Calculated properties

Task: estimate the ωB97M-V//ωB97X-D3(BJ) result for the gas-phase ligand-exchange pathway from Ni(tmeda)Cl₂ + SiH(CH₃)₃ to NiH(tmeda)Cl + SiCl(CH₃)₃ (tmeda: tetramethylethylenediamine) (remark: not checked against measurements).
Answer: activation enthalpy at 298 K (from separated reactants, triplet path) 81.1 kJ/mol